Simulation summary

Calculations on Mg6TiO8 [Fm-3m] with DFT-r2SCAN yield a lattice constant a of 8.427 Å. Calculations on a neutral In monovacancy (site 3 of 4) in monoclinic AlIn4PSb4 [No. 8] (30-atom supercell, elemental reference states) with DFT-PBEsol (remark: doubtful) yield a ΔEf of 1.98 eV. Calculations on the tetragonal BiAu2BaSb (100) surface [No. 129] (film thickness 9.9 Å) with DFT-r2SCAN yield a specific surface energy of 0.51 J m⁻². Calculations on monoclinic In3Pd2Sr2 [No. 12] with r2SCAN+D3(BJ)-ATM yield a density of states within about 0.2 eV of the Fermi energy of 0.459 states/eV per atom. With MGGAC, we obtain for the orthorhombic Pd2Mg (001) surface [No. 62] (film thickness 16.2 Å) a density of states within about 0.2 eV of the Fermi energy of 0.335 states/eV per atom. With DFT-r2SCAN, we obtain for a neutral Au monovacancy (site 2 of 3) in rhombohedral Au4Ba3 [No. 148] (periodic cell with 28 atoms) an average displacement of first-nearest-neighbor atoms away from the defect site of 0.055 Å and a largest host-atom relaxation distance of 0.234 Å. Calculations on V substituting for Cd (site 3 of 4) in Cd4Hg3Te7 [C2] (1 in 8) with DFT-HSE06 (remark: doubtful: it includes the strain energy of another functional's geometry) yield an energy of substitution of 0.13 eV. Calculations on monoclinic VSrO3 [No. 11] with HSEsol yield a calculated energy band gap of 2.39 eV. With DFT-HSE06, we obtain for Sc-site Sb in AlB2-type ScB2 (1 of 8 replaced) a density of states within about 0.4 eV of the Fermi energy of 0.240 states/eV per atom. With DFT-r2SCAN, we obtain for cubic GaNb6Ge [No. 200] a density of states within about 0.4 eV of the Fermi energy of 1.116 states/eV per atom and an E_mix (ref. Nb3Ge and Nb3Ga, both Pm-3n) of -0.104 meV atom⁻¹. Calculations on a neutral Ag-on-In antisite in Au8Ag3In2 [Cmmm] (26-atom cell, from the pure elements) with DFT-PBEsol yield a ΔEf of 0.81 eV. With DFT-r2SCAN, we obtain for the tetragonal Sr2Sb (100) surface [No. 139] (film thickness 9.9 Å) a specific surface energy of 0.49 J m⁻². With DFT-r2SCAN, we obtain for the rhombohedral PdIr2Fe (11-20) surface [No. 166] (film thickness 5.4 Å) a density of states within about 0.2 eV of the Fermi energy of 1.151 states/eV per atom, a spin polarization near EF of 0.39 % and a largest atomic spin magnetic moment of 3.125 μB. With HISS, we obtain for the orthorhombic SnAg3 (100) surface [No. 44] (film thickness 9.4 Å) (remark: doubtful) a density of states within about 0.2 eV of the Fermi energy of 0.358 states/eV per atom. With DFT-HSE06, we obtain for the tetragonal AlMn (101) surface [No. 123] (film thickness 12.8 Å) (remark: doubtful) a work function φ of 4.68 eV. With DFT-r2SCAN, we obtain for a neutral As vacancy in IrAsTe [Pmn21] (24-atom cell, from the pure elements) a ΔEf of 3.55 eV. With BEEF-vdW, we obtain for SrMgAu [Pnma] (remark: doubtful: it includes the strain energy of another functional's geometry) an E_f of -0.60 eV per atom. With DFT (LDA), we obtain for an ultrathin sheet of monoclinic At2Br [No. 5] (2L) a cleavage energy of 0.16 J m⁻². Calculations on the orthorhombic Al2AuCa (001) surface [No. 63] (film thickness 10.5 Å) with DFT-PBEsol yield a work function φ of 4.12 eV. With DFT-HSE06, we obtain for a neutral Mg monovacancy in cubic Sc6Mg2C [No. 225] (periodic cell with 36 atoms) (remark: doubtful: the average over energy may be far from the value at the Fermi level itself, and can even change the other way) a density of states within about 0.4 eV of the Fermi energy of 0.743 states/eV per atom. With PET-OMAD-S (machine-learned potential), we obtain for a neutral monovacancy (site 2 of 2) in monoclinic Ir [No. 12] (27-atom supercell, elemental reference states) a ΔEf of 1.68 eV. Calculations on the tetragonal Al3Pt2Rh (110) surface [No. 123] (film thickness 10.3 Å) with optB88-vdW yield a density of states within about 0.2 eV of the Fermi energy of 0.304 states/eV per atom. Calculations on a neutral Ag monovacancy in orthorhombic AgKRbP [No. 38] (periodic cell with 32 atoms) with DFT-HSE06 yield a calculated largest spacing between adjacent energy levels near the Fermi level of 1.396 eV and a calculated HOMO-LUMO gap of 0.000 eV. With TASK, we obtain for monoclinic NbTaBi2O8 [No. 3] a median photon energy hν for optical transitions of 7.566 eV. Calculations on Pd-site Cd in rhombohedral AgPd2Y4 [No. 166] (1 of 8 replaced) with DFT-r2SCAN yield a density of states within about 0.4 eV of the Fermi energy of 0.751 states/eV per atom. With DFT-PBEsol, we obtain for tetragonal Al2SiS [No. 122] a C13 of 52.48 GPa, a C33 of 103.1 GPa, a C44 of 42.68 GPa, a νH of 0.293, a vL (polycrystal) of 7.168 km/s and a polycrystalline shear wave velocity of 3.880 km/s. With DFT-PBEsol, we obtain for the orthorhombic ScAsSe (001) surface [No. 62] (film thickness 18.1 Å) a VBM depth below vacuum of 4.44 eV. Calculations on rhombohedral AuCs5As2 [No. 166] with DFT-HSE06 yield an electron effective mass m* of 0.23 m0. Calculations on the (010) surface of Ni3AgSn2Bi [Cm] (10.4 Å film) with DFT (LDA) yield a density of states within about 0.2 eV of the Fermi energy of 0.684 states/eV per atom. Calculations on rhombohedral Pt2CoRh [No. 166] with PET-OMat-S (machine-learned potential) yield a B0 of 211 GPa. With DFT-HSE06, we obtain for the trigonal ZnCuAs (0001) surface [No. 164] (film thickness 7.2 Å) a work function φ of 5.31 eV. With HSE12s, we obtain for BaCuS2 [P4/mmm] a density of states within about 0.4 eV of the Fermi energy of 0.270 states/eV per atom.